Formula & Space group & System & Method & Result \\
\hline
NaNiO$_2$ (sodium nickel oxide) & P2$_1$/c & - & LDA+U+SOC & magnetization M 0.25 μB/atom \\
Zr$_2$CoSi$_2$ & Immm & constrained to the Zr$_2$PdSi$_2$ lattice & PBEsol & lowest optical-branch frequency at the BZ center (negative for an imaginary mode) 149.4 1/cm \\